Simulation summary

| compound | space group | system | functional | remark | base-10 logarithm of the permeability in atoms per meter per second at 100 °C | base-10 logarithm of the permeability in atoms per meter per second at 400 °C | base-10 logarithm of the permeability in atoms per meter per second at 800 °C |
|---|---|---|---|---|---|---|---|
| TaB$_2$ (tantalum diboride) | No. 191 | interstitial Cl diffusion, direction of maximum diffusivity, only weakly anisotropic, in 1 bar HCl + 1 bar H$_2$, extrapolated from the dilute limit ignoring compound formation | r²SCAN + harmonic transition-state theory | not checked against measurements; the real crystal is probably full of vacancies, unlike this ideal one; the small cell strains the interstitial, raising its energy; the small cell strains the saddle, raising its energy | -160.4 | -81.5 | -44.7 |
| TiAl$_3$ (titanium trialuminide) | No. 139 | interstitial I diffusion, stable site: I in place of Al, Al pushed out, fastest path, close to isotropic, 1 bar partial pressure of both HI and H$_2$, dilute, no compound forming | r²SCAN+rVV10 + harmonic transition-state theory on rescaled r²SCAN geometries and vibrations | not checked against measurements; the lowest interstitial has a host atom off its site, which may take a high barrier to reach; a lower, broken-up form of the interstitial isn't counted; the small cell strains the saddle, raising its energy; one saddle of the network is mostly a move of host atoms, with an assumed prefactor; a lower path may have been missed; reaching this path from the most stable site may cost more | -83.0 | -38.6 | -18.0 |
| TaN | P-6m2 | Br migration by the interstitial mechanism, at rest Br takes a site of N and pushes that atom out, in the fastest direction, along [001], under 1 bar of Br2, as if the solution stayed dilute and no compound formed | PBEsol + harmonic transition-state theory on rescaled r²SCAN geometries and vibrations | not checked against measurements; the small cell strains the interstitial, raising its energy; the small cell strains the saddle, raising its energy; a lower path may have been missed; reaching this path from the most stable site may cost more | -208.2 | -107.9 | -61.4 |
| AlCTi$_2$ | No. 194 | interstitial P diffusion, along the fastest axis, parallel to the (001) plane, PH$_3$ and H$_2$ partial pressures of 1 bar each, dilute-solution approximation, compound formation neglected | r²SCAN+rVV10 + harmonic transition-state theory on rescaled r²SCAN geometries and vibrations | not checked against measurements; beyond the dilute limit, so only a formal value | 27.5 | 25.6 | 24.9 |
| Ta$_2$C (tantalum hemicarbide) | No. 164 | interstitial N diffusion, along the fastest axis, parallel to the (001) plane, NH$_3$ and H$_2$ partial pressures of 1 bar each, dilute-solution approximation, compound formation neglected | r²SCAN + harmonic transition-state theory | not checked against measurements; one saddle of the network is mostly a move of host atoms, with an assumed prefactor; beyond the dilute limit, so only a formal value | -3.9 | 8.3 | 14.1 |
| HfC | Fm-3m | Cl migration by the interstitial mechanism, at rest Cl takes a site of C and pushes that atom out, under 1 bar each of HCl and H2, as if the solution stayed dilute and no compound formed | RPBE + harmonic transition-state theory on rescaled r²SCAN geometries and vibrations | not checked against measurements; a lower path may have been missed | -124.8 | -61.7 | -32.3 |
| ZrSi$_2$ (zirconium disilicide) | No. 63 | interstitial Cl diffusion, Cl on the Si site with that atom kicked out in the ground state, along the fastest diffusion direction, [100], HCl and H$_2$ at 1 bar each, assuming a dilute solution and no compound formation | r²SCAN + harmonic transition-state theory | not checked against measurements; one saddle of the network is mostly a move of host atoms, with an assumed prefactor; reaching this path from the most stable site may cost more | -63.3 | -27.5 | -10.8 |
| Nb (niobium) | No. 229 | interstitial B diffusion, B$_2$H$_6$ and H$_2$ partial pressures of 1 bar each, dilute-solution approximation, compound formation neglected | PBEsol + harmonic transition-state theory on rescaled r²SCAN geometries and vibrations | the same calculation in r2SCAN missed its lab check on diffusivities; beyond the dilute limit, so only a formal value | 15.6 | 21.0 | 23.6 |
| V (vanadium) | No. 229 | interstitial Cl diffusion, Cl$_2$ pressure of 1 bar, dilute limit assumed, compound phases excluded | RPBE + harmonic transition-state theory on rescaled r²SCAN geometries and vibrations | not checked against measurements; run without spin, though r2SCAN would give the crystal moments | -11.6 | 1.4 | 7.4 |
| WC (tungsten carbide) | No. 187 | interstitial S diffusion, stable site: S in place of C, C pushed out, fastest path inside the (001) plane, 1 bar partial pressure of S$_2$, dilute, no compound forming | r²SCAN + harmonic transition-state theory | not checked against measurements; the small cell strains the saddle, raising its energy; a lower path may have been missed | -113.0 | -54.9 | -28.0 |
| CoSi$_2$ (cobalt disilicide) | No. 225 | interstitial H diffusion, 1 × 10⁵ Pa H$_2$, excl. tunneling, ideal dilute solution assumed with no compound forming | PBEsol + harmonic transition-state theory on rescaled r²SCAN geometries and vibrations | not checked against measurements | 6.0 | 11.8 | 14.5 |
| ZrC (zirconium carbide) | No. 225 | interstitial O diffusion, O_C at rest (C ejected), p(H$_2$O) = p(H$_2$) = 1 bar, infinite dilution, compound formation suppressed | r²SCAN+rVV10 + harmonic transition-state theory on rescaled r²SCAN geometries and vibrations | not checked against measurements; reaching this path from the most stable site may cost more | -22.9 | -3.5 | 5.6 |
| Hf | P63/mmc | Cl migration by the interstitial mechanism, in the fastest direction, within the (001) plane, under 1 bar of Cl2, as if the solution stayed dilute and no compound formed | RPBE + harmonic transition-state theory on rescaled r²SCAN geometries and vibrations | not checked against measurements | -7.4 | 3.9 | 9.2 |
| CoSi (cobalt monosilicide) | No. 198 | interstitial N diffusion, N$_2$ pressure of 1 bar, dilute limit assumed, compound phases excluded | r²SCAN+rVV10 + harmonic transition-state theory on rescaled r²SCAN geometries and vibrations | not checked against measurements | -34.8 | -11.4 | -0.5 |
| Nb$_2$N (diniobium nitride) | No. 162 | interstitial F diffusion, along the fastest axis, parallel to the (001) plane, HF and H$_2$ partial pressures of 1 bar each, dilute-solution approximation, compound formation neglected | RPBE + harmonic transition-state theory on rescaled r²SCAN geometries and vibrations | not checked against measurements; one hop wasn't confirmed by a DFT saddle, so a barrier may be higher | -25.3 | -6.4 | 2.4 |
| Mo$_3$Si (trimolybdenum silicide) | No. 223 | interstitial S diffusion, S$_2$ pressure of 1 bar, dilute limit assumed, compound phases excluded | r²SCAN + harmonic transition-state theory | not checked against measurements | -57.2 | -23.7 | -8.1 |
| WN (tungsten mononitride) | No. 221 | interstitial He diffusion, at 1 bar He, assuming a dilute solution and no compound formation | r²SCAN+rVV10 + harmonic transition-state theory on rescaled r²SCAN geometries and vibrations | not checked against measurements; one saddle of the network is mostly a move of host atoms, with an assumed prefactor; a lower path may have been missed | -76.5 | -35.2 | -16.1 |
| NiSi (nickel monosilicide) | No. 62 | interstitial O diffusion, along the fastest direction [010], p(O$_2$) = 1 bar, assuming a dilute solution and no compound formation | RPBE + harmonic transition-state theory on rescaled r²SCAN geometries and vibrations | not checked against measurements | 6.6 | 11.5 | 13.7 |
| RuAl (ruthenium aluminide) | No. 221 | interstitial I diffusion, I_Al at rest (Al ejected), p(HI) = p(H$_2$) = 1 bar, infinite dilution, compound formation suppressed | r²SCAN+rVV10 + harmonic transition-state theory on rescaled r²SCAN geometries and vibrations | not checked against measurements; the lowest interstitial has a host atom off its site, which may take a high barrier to reach; the small cell strains the interstitial, raising its energy; the small cell strains the saddle, raising its energy; reaching this path from the most stable site may cost more | -117.6 | -57.6 | -29.6 |
| RuO$_2$ (ruthenium dioxide) | No. 136 | interstitial S diffusion, direction of maximum diffusivity, only weakly anisotropic, in 1 bar H$_2$S + 1 bar H$_2$, extrapolated from the dilute limit ignoring compound formation | r²SCAN + harmonic transition-state theory | not checked against measurements; run without spin, though r2SCAN would give the crystal moments; a lower path may have been missed | -52.6 | -20.5 | -5.5 |
| Ta (tantalum) | No. 229 | interstitial Br diffusion, HBr and H$_2$ partial pressures of 1 bar each, dilute-solution approximation, compound formation neglected | RPBE + harmonic transition-state theory on rescaled r²SCAN geometries and vibrations | not checked against measurements | -55.9 | -23.6 | -8.5 |
| AlOs | No. 221 | interstitial P diffusion, PH$_3$ and H$_2$ partial pressures of 1 bar each, dilute-solution approximation, compound formation neglected | PBEsol + harmonic transition-state theory on rescaled r²SCAN geometries and vibrations | not checked against measurements | -30.0 | -6.3 | 4.8 |
| ZrB$_2$ (zirconium diboride) | No. 191 | interstitial Cl diffusion, fastest direction: [001], at 1 bar HCl and 1 bar H$_2$, dilute limit, compound formation neglected | r²SCAN+rVV10 + harmonic transition-state theory on rescaled r²SCAN geometries and vibrations | not checked against measurements | -158.5 | -80.2 | -43.9 |
| Al$_3$Ni$_2$ | No. 164 | interstitial N diffusion, along the fastest axis, parallel to the (001) plane, NH$_3$ and H$_2$ partial pressures of 1 bar each, dilute-solution approximation, compound formation neglected | r²SCAN + harmonic transition-state theory | not checked against measurements; the lowest interstitial has a host atom off its site, which may take a high barrier to reach; in the undisturbed crystal it would dissolve less, bind to vacancies more strongly and perhaps move faster; the barrier within one plane is at rougher settings; one hop wasn't confirmed by a DFT saddle, so a barrier may be higher; reaching this path from the most stable site may cost more | -4.4 | 7.9 | 13.7 |